zinc blende ZnSe (F-43m), H interstitial defect (H<sub>i</sub>), charge +1, no free-carrier scattering by HSE06 (partly with r2SCAN force constants) + T-matrix and Boltzmann transport (remark: the same calculation in r2SCAN missed its lab check on dopants that give free carriers; the defect's scattering is probably a little low; rough, as an atom is too loosely held to be harmonic) => lattice thermal conductivity (LTC) with 1 × 10^17 defects/cm^3 at T = 300 K 17.5 W m-1 K-1, κ<sub>ph</sub> (T = 300 K, n<sub>def</sub> = 1 × 10¹⁸ cm⁻³) 17.3 W m-1 K-1, phonon thermal conductivity at 300 K and a defect density of 1 × 10¹⁹ cm⁻³ 15.6 W m-1 K-1, κ<sub>L</sub> at 300 K with 1 × 10²⁰ defects/cm³ 9.85 W m-1 K-1, κ<sub>L</sub> at 300 K with 1 × 10²¹ defects/cm³ 3.73 W m-1 K-1
the gas-phase dissociative electron attachment e⁻ + NbF4Cl → NbF4⁻ + Cl by CCSD(T)//ωB97X-D3(BJ) (remark: not checked against measurements) => minimum energy thermochemically required for the reaction at 0 K 1.88 eV
HfO<sub>2</sub> on SiO<sub>2</sub> (both amorphous), added O atom (bonded to 1 O at 1.45 Å and 3 Hf at 2.19 to 2.42 Å; 3.4 Å into the amorphous HfO2 from the interface) at interstitial O (charge 0; 3.4 Å into the amorphous HfO2 from the interface) in a stack by PBEsol ΔSCF on HSE06 geometries (remark: atoms' shifts narrowly missed their lab check; one small model of the interface) => O 1s CLS vs. mean BE inside defect-free a-HfO<sub>2</sub> 2.18 eV, initial-state component of the O 1s binding-energy shift, referenced to the average peak position inside the pristine a-HfO<sub>2</sub> 2.13 eV, core-hole screening part of the oxygen 1s XPS peak shift from the mean position inside the defect-free amorphous HfO<sub>2</sub> layer 0.05 eV
TaC (Fm-3m), dissolved Na, rich limits set by the pure elements or spontaneous vacancies, ignoring other compounds by PBEsol on r2SCAN geometries (remark: the same calculation in r2SCAN missed its lab check) => equilibrium activation energy for diffusion by the Ta vacancy mechanism, relative to its most stable site (Ta-rich limit) 8.92 eV, equilibrium activation energy Q for diffusion via Ta vacancies in the C-rich limit, measured from its lowest-energy site 8.49 eV
reaction RuF* → Ru* + F* on Ru/Si-terminated CsCl-type RuSi(110) precovered with 4.1 F per nm², 0.97 nm² cell by r2SCAN+rVV10//rev-vdW-DF2 (remark: this method puts whole depositions too far uphill; the surface itself rearranges) => ΔE<sub>rxn</sub> (species adsorbed separately) 0.40 eV
pristine Al(111) slab, band of the antisymmetric Mo-F stretch of F bonded to Al and Mo (mixed with the motion of the slab's own bonds; 2 modes per cell) at the reacting site after the step MoF6 → MoF5* + F*, 1.1 nm² cell by r2SCAN+rVV10 (remark: the product may have lower forms) => ⟨d⟩ of the stretching bonds 2.151 angstrom, longitudinal Cartesian force constant between the bonded atoms 4.9 eV/Å²
non-crystalline In-Ga oxide of metal composition In:Ga = 2:1, O atom (bonded to 2 In and 2 Ga; 3.44 Å from the defect) at an O vacancy holding one H (charge -1; as H on metal; the missing O was bonded to 3 In and 1 Ga; nearest metals In at 1.9 Å, Ga at 2.1 Å, In at 2.1 Å, In at 2.6 Å and In at 3.3 Å) by r2SCAN meta-GGA (remark: such values missed their lab check; a learned potential made the glass; the structure isn't a minimum in HSE06; it may ionize in a larger cell; metals trap two of the electrons, and in HSE06 such forms are almost never as stable as charge +1) => NQCC C_Q for ¹⁷O 4.99 MHz, EFG asymmetry parameter η 0.47
short-circuited RhAl(001)/wz-Ga<sub>0.67</sub>Sc<sub>0.33</sub>N(0001)/RhAl(001) heterostructure with each electrode terminated by its Al plane, 8 cation planes thick, ordered alloy with zigzag chains of the rarer cation, CsCl-type RhAl strained to fit the film, abrupt single-domain model by spin-polarized r2SCAN+rVV10 on geometries relaxed without spin (remark: the same calculation in HSE06 missed its lab check) => electron Schottky barrier height with polarization pointing away from the interface 0.70 eV, electron injection barrier at the electrode to which the polarization points 1.91 eV, depth of the valence-band maximum below the electrode Fermi level (P away from the interface) 2.79 eV, p-type Schottky barrier with polarisation pointing towards the interface 1.58 eV
bilayer of ZrSSe (S-Zr-Se from the bottom) sliding from AbC AbC to AbC BcA stacking, sites lettered from the bottom, anions in capitals by r2SCAN+rVV10 => lattice constant a (taken from the isolated layer and kept fixed) 3.733 angstrom
Os2Al3 (I4/mmm), free-standing 3.09 nm thick (101) film, 51 atomic layers, both faces Al-terminated and cut 0.59 Å above the next Al layer, 300 K, current along [1-1-1] by RPBE on rescaled r2SCAN geometries (remark: not checked against measurements; functionals differ widely on its moments) => G<sub>ball</sub>/W (ΔE<sub>F</sub> = -0.2 eV) 11.1 G₀/nm, G<sub>ball</sub>/W (ΔE<sub>F</sub> = -0.1 eV) 8.99 G₀/nm, G<sub>ball</sub>/W (ΔE<sub>F</sub> = +0.1 eV) 8.09 G₀/nm, G<sub>ball</sub>/W (ΔE<sub>F</sub> = +0.2 eV) 7.04 G₀/nm
exit-channel complex of the gas-phase RhHCl<sub>2</sub> + AlH<sub>3</sub> → RhH<sub>2</sub>Cl + AlH<sub>2</sub>Cl ligand exchange, triplet by r2SCAN-D4//ωB97X-D3(BJ) (remark: not checked against measurements) => relative enthalpy ΔH at 298 K (isolated reactants taken as zero) -223.1 kJ/mol
pristine palladium (111) substrate, Cl atom (in Cl3Ti; bonded to Ti, and to Pd of the surface; one of 3 alike) of the adsorbed product of the step TiCl4 → TiCl3* + Cl*, coverage 0.95 per nm² by r2SCAN ΔSCF on r2SCAN+rVV10 geometries (remark: its lab check passed, but had no case like this; the product may have lower forms) => Cl 2p3/2 binding energy (referenced to the Fermi level, calibrated to one measured line) 198.13 eV
low-density a-InGaZnO<sub>4</sub> (ρ = 5.53 g/cm³), Ga atom (with a share of the trapped electrons; neighbours O at 1.87, 1.91 and 1.92 Å; nearest metal Zn at 2.49 Å; 1.89 Å from the defect) at an O vacancy holding one H (charge -1; as H on metal; the missing O was bonded to 1 Ga and 2 Zn; nearest metals Zn at 1.2 Å, Zn at 1.8 Å, Ga at 1.9 Å, Zn at 3.3 Å and Ga at 3.8 Å) by r2SCAN ΔSCF (remark: not checked against measurements; a learned potential made the glass; it may ionize in a larger cell; metals trap two of the electrons, and in HSE06 such forms are almost never as stable as charge +1; without the cell's charged background, about 0.2 eV higher per unit of positive charge) => Ga 2p XPS binding energy shift vs. the mean over Ga atoms in the defect-free film -1.20 eV
amorphous Ga-Zn oxide (Ga:Zn = 1:1), O atom (bonded to 4 Zn; 3.75 Å from the defect) at an O vacancy (charge 0; the missing O was bonded to 3 Ga; nearest metals Ga at 1.5 Å, Ga at 1.9 Å, Ga at 2.1 Å, Zn at 3.2 Å and Zn at 3.6 Å) by LAK on r2SCAN geometries (remark: such values missed their lab check; a learned potential made the glass; includes a lasting rearrangement of the glass) => NQCC C_Q for ¹⁷O 2.43 MHz
zinc blende InP (F-43m), O–vacancy defect pair (OP–VIn), charge -1, spin 1/2, about Cs symmetry, nucleus: P with 4 In at 2.56 to 2.58 Å, 4.06 Å from the atom with the most spin, mean of 2 alike by HSE06 hybrid DFT (remark: the isotropic part lacks core polarization) => ³¹P isotropic hyperfine interaction a<sub>iso</sub> 32.3 MHz, ³¹P dipolar HFC A<sub>dip</sub> (A∥ = A<sub>iso</sub> + 2A_dip) 15.3 MHz
α-cristobalite SiO2(101) with 4.9 single silanols per nm², band of the symmetric Hf-N stretch of N bonded to two C and Hf (mixed with the rock of CH3 bonded to N; symmetric N-C stretch of CH3 bonded to N; one mode per cell) at the reacting site after the step Mg-O-H* + Hf(NMe2)4 → Mg-O-Hf(NMe2)3* + HNMe2 (earlier: MgCp2 binds at O-H and loses Cp as CpH, then H2O replaces the grafted group's Cp with OH, releasing CpH), 1.6 nm² cell by DFT (PBEsol) (remark: not checked against measurements; the product may have lower forms; rough, from few k-points) => integrated IR absorption intensity per cell, summed over both in-plane polarisations 6.6 km/mol
wurtzite-type Al<sub>0.75</sub>Sc<sub>0.25</sub>N containing O at 6.25% of anion sites and charge-balancing cation vacancies at 2.08% of cation sites, (0001) film at -2% biaxial strain, one quasi-random Al35Sc12N45O3 cell, lowest unconstrained path found for polarization reversal in 48 formula units by HSE06 on r2SCAN+rVV10 geometries (remark: not checked against measurements) => activation barrier for ferroelectric switching 72.1 meV per formula unit
clean Ge(100)-p(2×2) with buckled dimers, Cl atom (in Cl2Si; bonded to Si; one of 2 alike) of the adsorbed product of the step SiCl3* → SiCl2* + Cl* (earlier: Si2Cl6 dissociates at its bond to SiCl3; SiCl3 = trichlorosilyl), coverage 0.78 per nm² by r2SCAN+rVV10 (remark: the product may have lower forms) => chlorine–silicon bond length 2.05 angstrom, height relative to the topmost heavy atom of the surface before adsorption 3.2 angstrom
clean monoclinic WO<sub>3</sub>(001), reaction N2H4 → NHNH2* + H* (dissociative adsorption), 1.08 nm² cell by r2SCAN+rVV10 => ΔE<sub>ZPE</sub> of adsorption, prior to reaction 0.12 eV
reaction Rh(cod)(Cp)* → Rh(Cp)* + cod* on Rh(211) precovered with 7.9 O per nm², 1.78 nm² cell, cod: 1,5-cyclooctadiene by harmonic transition-state theory on r2SCAN+rVV10//rev-vdW-DF2 (remark: the same calculation in rev-vdW-DF2 missed its lab check on clean surfaces' barriers; the surface itself rearranges; the layer rearranges into a higher form than its reference, and a lower one may exist; an adsorbate's ring lies on the surface, and has nearly left its metal; DFT didn't follow the whole path; the slab's lower magnetic state isn't used; may be too fast, as any rise to the separated fragments isn't counted) => log10 k<sub>fwd</sub> (s⁻¹) at 200 °C -0.8, log10 k<sub>fwd</sub> (s⁻¹) at 300 °C 2.1, log10 k<sub>fwd</sub> (s⁻¹) at 400 °C 4.2
polar orthorhombic (Pca21) Hf<sub>0.5</sub>Zr<sub>0.5</sub>O<sub>2</sub> with Sc on 6.25% of the cation sites and Cl on 3.12% of the anion sites, stress-free, one quasi-random Hf15Zr15Sc2O62Cl2 cell by r2SCAN+rVV10 (remark: not checked against measurements) => K<sub>VRH</sub> 204 GPa, shear modulus (Voigt–Reuss–Hill average) 107 GPa
Ga-site Ti with added H close to the a-HfO<sub>2</sub>/a-InGaZnO<sub>4</sub> interface, 2.9 Å into the amorphous InGaZnO4 from interface 1 by r2SCAN meta-GGA (remark: one site in one model; shallow levels aren't counted) => q for E<sub>VBM</sub> ≤ E<sub>F</sub> ≤ E<sub>CBM</sub> in a-InGaZnO<sub>4</sub> 2 e
the aqueous equilibrium [Ce(C2H3O2)2(H2O)6]⁺ ⇌ [Ce(C2H3O2)2(OH)(H2O)3] + 2 H2O + H⁺, ligand, in any protonation state: acetate by PBE0-D3(BJ)/SMD//B3LYP-D4 with 12 explicit outer waters (remark: the same calculation in ωB97M-V/SMD missed its lab check; the method's mean absolute error on like measurements is 2.2 log units) => −log K<sub>a</sub> at 25 °C 8.1
bilayer of H-MoSeTe (Se-Mo-Te from the bottom) on H-MoSeTe (Te-Mo-Se from the bottom) in AbA CbC stacking, sites lettered from the bottom, anions in capitals by HSE06 on r2SCAN+rVV10 geometries (remark: not checked against measurements) => valence band maximum at the Γ point with respect to the top-surface vacuum level -4.514 eV, layer 1 contribution to the VBM (layers counted from the bottom) 50 %, layer 2 contribution to the VBM (layers counted from the bottom) 50 %, vacuum-aligned CBM at K (top-side vacuum reference) -3.374 eV, fraction of the CBM state localized on layer 1 from the bottom 50 %, fraction of the CBM state localized on layer 2 from the bottom 50 %
GaN(0001) with OH (θ = 0.75) and H<sub>2</sub>O (θ = 0.25) coadsorbed on separate surface Ga atoms, etch step *Ga + *OH + HBr(g) → *Ga-Br + H2O(g) (HBr turning OH into H2O), 1.05 nm² cell by r2SCAN+rVV10 (remark: not checked against measurements; a better way to the gas may need less; a higher saddle may lie on the way; other bonds change too; the polar slab has an unscreened field; the saddle covers only a later part of the step; the saddle may be that of another motion; the surface is metastable, as it has a lower form) => overall activation barrier including product desorption (maximum energy increase from any state to a subsequent one) 0.39 eV
amorphous HfO2 with 6.7 F per nm², surface Hf atom (bonded to 7 O, and to Cl of the adsorbate; 3.8 Å below the adsorbate-free surface's top heavy atom) beside intact adsorbed BCl3, coverage 0.84 per nm² by r2SCAN ΔSCF on r2SCAN+rVV10 geometries (remark: its lab check passed, but had no case like this; one small patch, and a learned potential made the glass; the surface is metastable, as it has a lower form; less sure for a transition metal in a compound) => ΔE<sub>B</sub>(Hf 4f7/2) relative to the substrate line 0.70 eV, Hf 4f7/2 CLS in the initial-state approximation, relative to the substrate peak 0.76 eV, Hf 4f7/2 final-state shift vs. the substrate line -0.06 eV
dissociation of adsorbed SiI<sub>3</sub>N(CH<sub>3</sub>)<sub>2</sub> to adsorbed N(CH<sub>3</sub>)<sub>2</sub> and SiI<sub>3</sub> on Si-terminated HfSi(210) (lattice constants b < c < a) by r2SCAN+rVV10//rev-vdW-DF2 (remark: the same calculation in rev-vdW-DF2 missed its lab check; it probably has a faster way to split; only an estimate, as no saddle converged) => E<sub>TS</sub> − E(gas-phase reactant) -2.17 eV
polar orthorhombic (Pca21) ZrO2, (011) film at +1% biaxial strain, uniform polarization reversal with the polar and spacer layers swapping roles by HSE06 on r2SCAN+rVV10 geometries => calculated VBM–CBM gap (at the transition state) 5.86 eV
NiAl (Pm-3m), randomly distributed S_Al substitutional defects, 2.8 per 100 lattice sites, or 6% of the Al sites by r2SCAN on PBEsol geometries => g(E<sub>F</sub>), electronic density of states per atom at the Fermi level 0.38 states/(eV atom)
isolated F atom on a suspended pristine bilayer of hexagonal SiO<sub>2</sub> by r2SCAN+rVV10 (remark: barely checked against measurements) => adsorption energy E<sub>ads</sub> at the most favourable site (referenced to the free atom, positive means bound) 1.03 eV, E(adsorbed) − E(sheet) − ½E(F<sub>2</sub>), deepest site -0.18 eV
4H-SiC (P63mc), B on Si's site next to C on Si's site, 4H polytype, charge 0, C1 symmetry, local vibrational mode: the 2nd highest of 5 found about its light atoms, mostly of atoms other than the defect's C and B, in a phonon gap by r2SCAN meta-GGA (remark: further local modes may be missing) => mode KE fraction on one C at 1.64 Å from defect B (higher of 2 values) 0.18, kinetic energy distribution (KED) fraction for one carbon atom 1.65 Å from the defect's boron 0.18, fractional contribution to the mode's kinetic energy from one C neighbor 1.69 Å from the defect C (top contributor of 2 such neighbors) 0.12, fraction of the mode's kinetic energy on a C atom 1.64 Å from the defect's B atom (smaller fraction of 2 such atoms) 0.04, fraction of the mode's kinetic energy localized on the defect's B atom 0.04, modal kinetic energy fraction (one C at 1.68 Å from the defect C) 0.03
pristine (110) facet of W, ordered monolayer of the thiol C11H25NS (R-SH → RS* + ½ H2, R = 11-aminoundecyl), 3.54 molecules per nm², 1 per cell by r2SCAN+rVV10 on rev-vdW-DF2 geometries (remark: this kind of calculation missed its lab check; such changes were mostly too negative) => work function shift relative to the uncoated surface -2.66 eV